Simulation summary

Compound; Symmetry; Theory; Remark; E_surf [J/m2]
(10-14)-oriented BaLi4Se3 surface; R-3m; r²SCAN+rVV10; -; 0.38
(111)-oriented RhScLiSb surface; F-43m; DFT-PBEsol; may be polar; 1.34